{"compound": "Sr2NiPt4Sn3", "space_group": "#115", "method": "r²SCAN", "average Bader charge of Sr [e]": 1.45, "average Bader charge of Ni [e]": 0.16, "average Bader charge of Pt [e]": -1.18, "average Bader charge of Sn [e]": 0.56}
{"compound": "Ba2Ir3PdSn4", "space_group": "#115", "method": "r²SCAN", "average Bader charge of Ba [e]": 1.29, "average Bader charge of Ir [e]": -1.27, "average Bader charge of Pd [e]": -0.60, "average Bader charge of Sn [e]": 0.46}
{"compound": "Ba2Ca2BiAsO", "space_group": "#107", "method": "r²SCAN+rVV10", "average Bader charge of Ba [e]": 1.29, "average Bader charge of Ca [e]": 1.43, "average Bader charge of Bi [e]": -1.90, "average Bader charge of As [e]": -2.00, "average Bader charge of O [e]": -1.53}
{"compound": "Tl3Fe2Se4", "space_group": "#12", "method": "r²SCAN+rVV10", "average Bader charge of Tl [e]": 0.54, "average Bader charge of Fe [e]": 0.89, "average Bader charge of Se [e]": -0.85}
{"compound": "La6RuAg5", "space_group": "#65", "method": "r²SCAN", "average Bader charge of La [e]": 1.27, "average Bader charge of Ru [e]": -1.83, "average Bader charge of Ag [e]": -1.15}
{"compound": "TiMo8", "space_group": "#139", "method": "r²SCAN", "average Bader charge of Ti [e]": 1.19, "average Bader charge of Mo [e]": -0.15}
{"compound": "Cs2CuCl7", "space_group": "#139", "method": "r²SCAN+rVV10", "average Bader charge of Cs [e]": 0.89, "average Bader charge of Cu [e]": 1.00, "average Bader charge of Cl [e]": -0.40}
{"compound": "Zr3FeZn2", "space_group": "Cmmm", "method": "r²SCAN", "average Bader charge of Zr [e]": 1.19, "average Bader charge of Fe [e]": -1.35, "average Bader charge of Zn [e]": -1.12}
{"compound": "W2Si", "space_group": "#70", "method": "r²SCAN", "average Bader charge of W [e]": 0.33, "average Bader charge of Si [e]": -0.67}
{"compound": "RaGaSiH", "space_group": "P3m1", "method": "r²SCAN", "average Bader charge of Ra [e]": 1.34, "average Bader charge of Ga [e]": 0.21, "average Bader charge of Si [e]": -0.95, "average Bader charge of H [e]": -0.59}
{"compound": "EuNpN3", "space_group": "#74", "method": "r²SCAN", "average Bader charge of Eu [e]": 1.78, "average Bader charge of Np [e]": 2.35, "average Bader charge of N [e]": -1.38}
{"compound": "Sr6InSi2", "space_group": "#71", "method": "r²SCAN", "average Bader charge of Sr [e]": 1.17, "average Bader charge of In [e]": -2.33, "average Bader charge of Si [e]": -2.03}
{"compound": "AuTeSe", "space_group": "#13", "method": "r²SCAN+rVV10", "average Bader charge of Au [e]": -0.07, "average Bader charge of Te [e]": 0.27, "average Bader charge of Se [e]": -0.20}
{"compound": "Ni2GeSe4", "space_group": "#62", "method": "r²SCAN", "average Bader charge of Ni [e]": 0.70, "average Bader charge of Ge [e]": 0.99, "average Bader charge of Se [e]": -0.60}
{"compound": "C7H14AgF3O3S4Si", "space_group": "#4", "method": "r²SCAN+rVV10", "average Bader charge of Ag [e]": 0.55, "average Bader charge of H [e]": 0.07, "average Bader charge of Si [e]": 2.92, "average Bader charge of C [e]": -0.27, "average Bader charge of O [e]": -1.39, "average Bader charge of S [e]": 0.93}
{"compound": "RbBa2PaS5", "space_group": "Immm", "method": "r²SCAN+rVV10", "average Bader charge of Rb [e]": 0.86, "average Bader charge of Ba [e]": 1.49, "average Bader charge of Pa [e]": 2.33, "average Bader charge of S [e]": -1.23}